First-principles data

Formula  Symmetry  Functional  Remark  Alloy formation enthalpy from the C2 parent compounds CsRbK2Pt2Te4 and CsRbK2Pd2Te4 [meV/atom]
CsRbK2PdPtTe4  P1  rev-vdW-DF2  doubtful: it includes the strain energy of another functional's geometry  1.340